Calculations on zinc-blende CdS with LDA yield a second-order elastic constant C44 of 27.73 GPa.

Calculations on CoNiCu2 [P4mm] with EAM (force field) yield a second-order elastic constant C44 of 92.93 GPa, a νH of 0.298, a speed of sound (longitudinal, polycrystalline) of 5.005 km s⁻¹, a polycrystalline transverse sound velocity of 2.685 km s⁻¹ and a Debye temperature from elastic wave velocities of 396.2 K.

With PET-OMat-S (machine-learned potential), we obtain for Ge1 S2 Sn1 [P4/mmm, tetragonal] a second-order elastic constant C44 of 15.50 GPa, a νH of 0.274, a speed of sound (longitudinal, polycrystalline) of 4.338 km s⁻¹, a polycrystalline transverse sound velocity of 2.421 km s⁻¹ and a Debye temperature from elastic wave velocities of 283.5 K.

With PBEsol, we obtain for Al4 As3 P1 [P-43m, cubic] a second-order elastic constant C44 of 53.34 GPa, a νH of 0.270, an empirically estimated Vickers hardness of 6.211 GPa, a speed of sound (longitudinal, polycrystalline) of 6.206 km s⁻¹, a polycrystalline transverse sound velocity of 3.482 km s⁻¹ and a Debye temperature from elastic wave velocities of 410.2 K.

Calculations on Al2 As3 Ga2 Sb1 [R3m, rhombohedral] with GFN1-xTB (tight binding) yield a second-order elastic constant C44 of 22.34 GPa.

Calculations on Fe2Co2PtNi3 [P4mm] with MACE-MPA-0 (machine-learned potential) yield a second-order elastic constant C44 of 125.5 GPa.

Calculations on Pd [Fm-3m, cubic] with LDA yield a second-order elastic constant C44 of 82.24 GPa, a νH of 0.383, a speed of sound (longitudinal, polycrystalline) of 4.942 km s⁻¹, a polycrystalline transverse sound velocity of 2.154 km s⁻¹ and a Debye temperature from elastic wave velocities of 299.2 K. In experiments on it, the C44 is 71.73 GPa (fcc, single crystal, 300 K, adiabatic), the Poisson's ratio is 0.372, the longitudinal speed of sound is 4.57 km/s (ultrasonic), the transverse speed of sound is 1.958 km/s (298 K, quasi-isotropic) and the Debye temperature is 274 K (bulk value).

Calculations on Al1 As3 Ga1 In1 [P3m1, trigonal] with PET-MAD-S 1.6 (machine-learned potential) yield a second-order elastic constant C44 of 28.31 GPa.

Calculations on Al1 Co6 Ta1 [P4/mmm, tetragonal] with EAM (force field) yield a second-order elastic constant C44 of 80.54 GPa, a νH of 0.344, a speed of sound (longitudinal, polycrystalline) of 5.119 km s⁻¹, a polycrystalline transverse sound velocity of 2.498 km s⁻¹ and a Debye temperature from elastic wave velocities of 360.9 K.

With GFN1-xTB (tight binding), we obtain for Sn7Si3 [R3m] a second-order elastic constant C44 of 17.76 GPa, a νH of 0.351, an empirically estimated Vickers hardness of 3.040 GPa, a speed of sound (longitudinal, polycrystalline) of 4.164 km s⁻¹, a polycrystalline transverse sound velocity of 1.996 km s⁻¹ and a Debye temperature from elastic wave velocities of 214.9 K.

With PBE, we obtain for Cs [Im-3m] a second-order elastic constant C44 of 1.42 GPa and a νH of 0.357. Measurements on it find a C44 of 1.48 GPa (bcc, single crystal, 78 K) and a Poisson's ratio of 0.295.

With r2SCAN, we obtain for Ge1 Sn1 [P63mc, hexagonal] a second-order elastic constant C44 of 29.49 GPa, a νH of 0.231, an empirically estimated Vickers hardness of 5.459 GPa, a speed of sound (longitudinal, polycrystalline) of 4.327 km s⁻¹, a polycrystalline transverse sound velocity of 2.558 km s⁻¹ and a Debye temperature from elastic wave velocities of 275.4 K.